Calculated properties

## ScCp adsorbed on Al/Sc-terminated Al3Sc(111) precovered with 13.8 Al per nm², 1.16 nm² cell
rev-vdW-DF2 results
d<sub>min</sub>(Sc–Al), adsorbate Sc to surface Al: 2.79 Å
length of the longest Sc-C bond within the adsorbed species: 2.46 Å
C-C bond length of the adsorbed species: 1.42 Å